Simulation summary

With PBEsol, we obtain for the (1 1 0) chromium tantalate surface in I4_1md, no. 109 (t_film = 4.7 Å) an ionization potential (IP) of 5.76 eV.